Calculated properties

At the hybrid DFT (HSE06) level, B20 chromium monogermanide (parallel magnetic moments) shows a DOS near EF (about ±0.2 eV) of 0.286 states/eV per atom, a spin polarization around the Fermi energy of -98.03 % and a maximum local spin moment of 2.039 μB.
According to BEEF-vdW, tetragonal FePd2Pt5 (I4/mmm, tetragonal) (at p = 1.5 GPa) has a DOS near EF (about ±0.2 eV) of 1.041 states/eV per atom, a spin polarization around the Fermi energy of -8.95 % and a maximum local spin moment of 3.279 μB.
At the hybrid DFT (HSE06) level, orthorhombic Sc4SnSe3 (Cmmm, orthorhombic) ((010)-plane biaxial strain: -0.75%) shows a DOS near EF (about ±0.2 eV) of 0.303 states/eV per atom, a strain energy per atom of 1.533 meV per atom and an average in-plane stress (tensile positive) of -1.604 GPa.
According to WC, hexagonal LaCuGe (P-6m2, hexagonal) ((0001)-plane biaxial strain: -0.75%) has a DOS near EF (about ±0.2 eV) of 0.731 states/eV per atom, an average band velocity magnitude at EF of 2.513 10⁵ m/s, a strain energy per atom of 1.585 meV per atom and an average in-plane stress (tensile positive) of -1.484 GPa.